Computed values

scalar-relativistic r²SCAN gives the selenium–rhodium neutral-atom pair in isolation (lowest electronic state found, spin-unrestricted) a net number of unpaired spins (0.35 Å apart) of 1, a net number of unpaired spins (0.4 Å apart) of 1, a net number of unpaired spins (0.45 Å apart) of 1, a net number of unpaired spins (0.5 Å apart) of 1, a net number of unpaired spins (0.6 Å apart) of 1 and a net number of unpaired spins (0.7 Å apart) of 1.
transition-state theory on rev-vdW-DF2//r²SCAN+rVV10 (no better than guessing on published processes) gives the initial uptake of tricarbonyl(trimethylenemethane)ruthenium after the inhibitor methanethiol (100 Pa; a full layer wherever it stays) on bare TiN(100) surface versus an amorphous SiO2 surface with 4.1 OH per nm² (precursor at 10 Pa) (remark: this method missed its lab check on sticking probabilities; first steps on ideal surfaces, not a film's selectivity; one patch of a glass that a learned potential made; the limits are for a further step that takes 1 s or no time; the reference surface relaxed to a lower form; the slab has a lower form; this approach missed its lab check on selectivity; uptake on TiN(100) is rough) a lower limit of log10 of the uptake rate on TiN(100) over that on SiO2 (150 °C) of -16.6, a lower limit of log10 of the uptake rate on TiN(100) over that on SiO2 (250 °C) of -13.8, a lower limit of log10 of the uptake rate on TiN(100) over that on SiO2 (350 °C) of -11.7, a upper limit of log10 of the uptake rate on TiN(100) over that on SiO2 (150 °C) of -13.5, a upper limit of log10 of the uptake rate on TiN(100) over that on SiO2 (250 °C) of -8.9 and a upper limit of log10 of the uptake rate on TiN(100) over that on SiO2 (350 °C) of -5.6.
r²SCAN+rVV10 gives fluorinated rutile SnO2(110), with 4.7 terminal F and 4.7 bridging F per nm², after adsorbing 0.8 HF per nm² (1.29 nm² cell) (remark: from a provisional projection; sensitive to the slab's thickness) a mean F-H ICOHP (added F bonded to 1 H) of -9.25 eV and a mean F-H bond order ICOBI (added F bonded to 1 H) of 0.67.
DFT-HSE06 predicts that Sc on Si's site in diamond cubic Si (Fd-3m) (in its lowest form at each charge) has a transition level above the valence band top at a hydrostatic volume change of -1.5% (+1/0) of 0.284 eV, a transition level above the valence band top at a hydrostatic volume change of +1.5% (+1/0) of 0.140 eV, a transition level above the valence band top at -2% biaxial strain in the (001) plane in the most favourable orientation (+1/0) of 0.244 eV, a transition level above the valence band top at -1% strain under uniaxial stress along [110] in the most favourable orientation (+1/0) of 0.230 eV and a transition level above the valence band top at +1% strain under uniaxial stress along [110] in the most favourable orientation (+1/0) of 0.197 eV.
HISS predicts that a V_Ga center in CuAu-I ordered GaInAs2 (P-4m2) (net spin 0 μB at charge -1 and 1 μB at charge -2) (remark: the spin is unsure; may be a broken-symmetry spin state; this method missed its lab check) has a transition level above valence band (-1/-2) of 0.55 eV and a transition level below conduction band (-1/-2) of 0.40 eV.
LAK on r²SCAN geometries gives an O atom (bonded to 2 In and 2 Zn at 1.89 to 2.19 Å) in amorphous In-Ga-Zn oxide (In:Ga:Zn = 2:1:1) (defect-free, quenched sample 4) (remark: such values missed their lab check; a learned potential made the glass) a quadrupole coupling C_Q of ¹⁷O of 1.35 MHz.
LAK gives Ni3Sn-type AlLa3 (P63/mmc) (r2SCAN structure) a product ρλ of resistivity and mean free path (constant mean free path, along a) of 13.1 ×10⁻¹⁶ Ω m², a product ρλ of resistivity and mean free path (constant mean free path, along c) of 21.2 ×10⁻¹⁶ Ω m² and a product ρλ of resistivity and mean free path (constant mean free path, from the conductivity's mean over directions) of 15.0 ×10⁻¹⁶ Ω m².
DFT (LDA) gives GaN, layered hexagonal, buckling suppressed by constraint, Y dopant on 25% of cation sites (stress-free, one quasi-random Ga36Y12N48 cell) (remark: not checked against measurements) an energy relative to the wurtzite phase of 294.0 meV per formula unit.
transition-state theory on rev-vdW-DF2//r²SCAN+rVV10 predicts that the reaction O-H* + Ru(EtCp)(dmpd) → O-Ru(EtCp)* + Hdmpd (Ru(EtCp)(dmpd) = (2,4-dimethylpentadienyl)(ethylcyclopentadienyl)ruthenium) on amorphous Al2O3 with 7.2 OH per nm² (1.11 nm² cell, gas at 10 Pa) (remark: this method missed its lab check on sticking probabilities; crowded by its periodic images; one patch of a glass that a learned potential made; the slab has a lower form) has a Arrhenius activation energy of the reaction from the adsorbed state (250 °C) of 1.25 eV, a log10 of the rate constant of the reaction from the adsorbed state in s⁻¹ (250 °C) of -0.3, a log10 of the reverse rate constant in s⁻¹ (250 °C) of 9.2 and a log10 of the reaction probability per collision (250 °C) of -9.2.
harmonic transition-state theory on RPBE//rev-vdW-DF2 predicts that SiCl* → Cl* + Si* on Si-terminated tetragonal MoSi2(112) (remark: the surface itself rearranges; the saddle has no imaginary mode on a rigid slab; the saddle is mainly another motion than the bond's breaking) has a log10 of the forward rate constant in s⁻¹ (200 °C) of 9.0, a log10 of the forward rate constant in s⁻¹ (300 °C) of 9.6 and a log10 of the forward rate constant in s⁻¹ (400 °C) of 10.1.
scalar-relativistic ωB97M-V gives the helium–arsenic neutral-atom pair in isolation (lowest electronic state found, relative to the separate atoms) (remark: not checked against measurements) an interaction energy (0.07 Å apart) of 8024.4 eV, an interaction energy (0.1 Å apart) of 4704.7 eV, an interaction energy (0.125 Å apart) of 3282.9 eV, an interaction energy (0.15 Å apart) of 2391.4 eV, an interaction energy (0.2 Å apart) of 1368.7 eV and an interaction energy (0.25 Å apart) of 843.4 eV.
PBEsol ΔSCF on r²SCAN+rVV10 geometries predicts that a surface Hf atom (bonded to 6 O, and to Cl of the adsorbate; 1.9 Å below the adsorbate-free surface's top heavy atom; one of 2 alike) beside the adsorbed product of the step O-H* + Si2Cl6 → O-Si(SiCl3)Cl2* + HCl (SiCl3 = trichlorosilyl) on hydroxylated m-HfO2(-111) slab with 2.3 singly coordinated and 2.3 bridge-bonded OH groups per nm² of surface (coverage 0.76 per nm²) (remark: its lab check passed, but had no case like this; the product may have lower forms; less sure, as electrons probably drifted into a level that the hole pulls down; less sure for a transition metal in a compound) has a core-level Hf 4f7/2 binding-energy shift (relative to the substrate's own line) of 0.16 eV.
PBEsol on r²SCAN geometries predicts that the germanium recoil atom in SiGe (F-43m) (bonded to 4 Si, 144-atom cell at 0 K, kicked about 3° off [111], 68° from pointing at a bonded neighbour, on a line that passes 2.1 Å from the Si atom 4.1 Å ahead, one trajectory after a recoil of 13.1 eV) (remark: not checked against measurements) has an energy stored in the relaxed damage of 5.46 eV.
r²SCAN-D4//ωB97X-D3(BJ) predicts that the gas-phase dissociation CuCl(thf) → Cu(thf) + Cl (thf: tetrahydrofuran) (remark: not checked against measurements) has a bond dissociation energy at 0 K of 4.93 eV.
B2GP-PLYP-D3(BJ)//ωB97X-D3(BJ) predicts that the gas-phase dissociative ionization e⁻ + Se(OMe) → Se⁺ + OCH3 + 2 e⁻ (remark: not checked against measurements) has a thermochemical threshold energy at 0 K of 11.99 eV.
B2GP-PLYP-D3(BJ)//ωB97X-D3(BJ) gives the gas-phase dissociative ionization e⁻ + MgHEt → MgEt⁺ + H + 2 e⁻ (remark: not checked against measurements) a thermochemical threshold energy at 0 K of 9.21 eV.
HSE06-D3(BJ)//r²SCAN+rVV10 gives the reaction Sc* + F* + Sn(acac)2(g) → Sc(acac)* + SnF(acac)(g) at a top Sc atom (originally bonded to 6 F) on six-coordinated surface site of ScF3(100) (1.62 nm² cell) (remark: not checked against measurements) a reaction energy of the ligand's uptake of -1.16 eV.
B3LYP-D4/C-PCM predicts that the aqueous cleavage of the Si-H bond of Si(OSiH3)(SiH3)(OH)-H (a cluster model of silicon with oxygen) by HF2⁻ (3 further explicit waters, etchant at 1 mol/L, associative path) (remark: this method missed its lab check) has a Gibbs energy rise at 25 °C (between the two points that set ωB97M-V's barrier) of 66.3 kJ/mol.
ωB97M-V//r²SCAN+rVV10 gives the reaction O-[C5H15N2Si]* + Hf(NMe2)4 → O-Hf(NMe2)3* + [C5H15N2Si]NMe2 (Hf(NMe2)4 = tetrakis(dimethylamido)hafnium) at a full inhibitor layer of tris(dimethylamino)(methyl)silane (bound by SiMe(NMe2)3 + H* → SiC5H15N2* + C2H7N; 1.4 per nm²) on amorphous SiO2 with 4.1 OH per nm² (1.45 nm² cell) (remark: not checked against measurements; one patch of a glass that a learned potential made; the slab has a lower form) a reaction energy (from the separated reactants to the adsorbed products) of -0.72 eV.
RPBE//rev-vdW-DF2 gives Ru(cymene)(chd) adsorbed on Ru(10-15) precovered with 5.9 O per nm² (1.69 nm² cell, chd: 1,3-cyclohexadiene, cymene: p-cymene) (remark: the same calculation in rev-vdW-DF2 missed its lab check on clean surfaces; the layer rearranges into a higher form than its reference, and a lower one may exist; an adsorbed state may be short-lived; it may split as it lands; the search may have missed a lower arrangement of the layer) an adsorption energy (negative if bound) of 1.02 eV and a change in adsorption energy from the clean surface (positive if weaker) of 3.07 eV.
ωB97M-V//r²SCAN+rVV10 predicts that the reaction Ru(tmm)(CO)3 → Ru(tmm)(CO)2* + CO (Ru(tmm)(CO)3 = tricarbonyl(trimethylenemethane)ruthenium) at a full inhibitor layer of (dimethylamino)trimethylsilane (bound by SiMe3(NMe2) + H* → SiC3H9* + C2H7N; 3.0 per nm²) on hydroxylated monoclinic ZrO2(-111), with 4.5 bridging OH per nm² (1.33 nm² cell) (remark: not checked against measurements; from a constrained structure, not a true saddle) has a transition-state energy (relative to the separated reactants) of 3.18 eV, an activation barrier (from the adsorbed state) of 3.68 eV and a shift of the transition-state energy by the inhibitor (inhibited less uninhibited surface, each at its best site) of 2.50 eV.
RPBE ΔSCF on r²SCAN+rVV10 geometries gives a Ru atom (in C8H10O2Ru; bonded to 6 C, and to Pt of the surface) of the adsorbed product of the step Ru(dmbd)(CO)3 → Ru(dmbd)(CO)2* + CO* (dmbd = 2,3-dimethylbutadiene) on bare Pt(111) surface (coverage 0.94 per nm²) (remark: its lab check passed, but had no case like this; the program warned about the relaxation's electronic state; its calibration, in a metal, may not carry over; the product may have lower forms; less sure for a transition metal in a compound) a core-level Ru 3d5/2 binding energy (from the Fermi level, calibrated to one measured line) of 280.21 eV.
rev-vdW-DF2 gives CH3CH* → CH3C* + H* on Ru/Si-terminated RuSi(110) with the CsCl structure (remark: not checked against measurements) a reaction energy (each species adsorbed separately) of -0.16 eV.
scalar-relativistic LDA gives an isolated pair of neutral Zr and Cd atoms (lowest electronic state found, classical scattering by the repulsive part of the potential, by centre-of-mass energy) (remark: not checked against measurements) a momentum-transfer cross section (at 100 eV) of 4.99 Å², a momentum-transfer cross section (at 300 eV) of 3.16 Å², a momentum-transfer cross section (at 1000 eV) of 1.81 Å² and a momentum-transfer cross section (at 3000 eV) of 0.966 Å².